First-principles data

Calculations on MnIn2SeS3 (P1) with r2SCAN+rVV10 yield a mean on site force constant (Mn) of 110 N/m, a mean on site force constant (In) of 157 N/m, a mean on site force constant (Se) of 122 N/m and a mean on site force constant (S) of 127 N/m.
Calculations on CaLaF5 (C2/c) with r²SCAN (remark: has imaginary modes; without LO-TO splitting) yield a highest zone-center phonon of 432 cm-1.